DFT results

At the r²SCAN level, a Ga atom (with a share of the trapped electrons; neighbours O at 1.84, 1.87 and 1.90 Å; nearest metal Zn at 2.45 Å; 2.87 Å from the defect) at an O vacancy holding one H (charge -1; as H on metal; the missing O was bonded to 2 In and 2 Zn; nearest metals In at 2.2 Å, In at 2.3 Å, Zn at 2.4 Å, Ga at 2.9 Å and Zn at 3.0 Å) in amorphous In-Ga-Zn-O (In:Ga:Zn = 2:1:3) (remark: a learned potential made the glass; it may ionize in a larger cell; metals trap two of the electrons, and in HSE06 such forms are almost never as stable as charge +1) shows a number of s electrons gained within the atom's sphere on introducing the defect of 0.10. According to r²SCAN, a Ga atom (with a share of the trapped electrons; neighbours O at 1.89, 1.91 and 1.92 Å; nearest metal Ga at 2.55 Å; 1.58 Å from the defect) at an O vacancy holding one H (charge -1; as H on metal; the missing O was bonded to 3 Ga; nearest metals Ga at 1.6 Å, Ga at 1.7 Å, Ga at 2.2 Å, Zn at 3.3 Å and Ga at 3.5 Å) in amorphous Ga-Zn mixed oxide with a molar Ga-to-Zn ratio of 2:1 (remark: a learned potential made the glass; metals trap two of the electrons) has a number of s electrons gained within the atom's sphere on introducing the defect of 0.09. At the r²SCAN level, a Ga atom (with a share of the trapped electrons; neighbours O at 1.91, 1.94 and 1.95 Å; nearest metal Zn at 2.42 Å; 1.6 Å from the defect) at an O vacancy with one H 2.8 Å away (charge -1; as H on metal; the missing O was bonded to 1 Ga and 2 Zn; the metals nearest to the vacant site are Zn at 1.5 Å, Ga at 1.6 Å, Zn at 1.9 Å, Zn at 3.2 Å and Zn at 3.5 Å) in amorphous Ga-Zn mixed oxide with a molar Ga-to-Zn ratio of 1:5 (remark: a learned potential made the glass; metals trap two of the electrons, and in HSE06 such forms are almost never as stable as charge +1) shows a number of s electrons gained within the atom's sphere on introducing the defect of 0.12.